According to r2SCAN+rVV10, the reaction RuCp2 → Ru(C5H5)* + C5H5* (dissociative adsorption) on Ru(0001) clean surface (A = 1.01 nm² per surface cell) (remark: this method missed its lab check on barriers; a higher saddle may lie on the way; crowded by its periodic images; the saddle covers only a later part of the step; the saddle may be that of another motion) has an activation barrier relative to the start of the reaction pathway of 0.12 eV, a transition-state energy relative to the separated reactants of -2.63 eV and a barrier for the reverse reaction of 0.75 eV.